DFT results

| Crystal | Case | Functional | Remark | Δ_rE relative to the infinitely separated molecule and glass, negative if exoergic [eV] |
|---|---|---|---|---|
| amorphous-phase InGaZnO4 | reaction Ga-O + HF → Ga-F + H-O of one molecule with one Ga-O bond, 3-bond average, typical sites | rev-vdW-DF2 on r²SCAN+rVV10 geometries | the same calculation in r2SCAN+rVV10 missed its lab check on reaction energies; a learned potential made the glass; the search is unsure in glasses with a metal; many such bonds gave no path; at some sites the attacked bond doesn't fully break; at some sites it includes a lasting rearrangement of the glass | -0.06 |